When Sr2LaIr6Si6 [Fmmm, orthorhombic] is calculated with N12 (remark: doubtful: it includes the strain energy of another functional's geometry), the formation enthalpy is -0.96 eV per atom.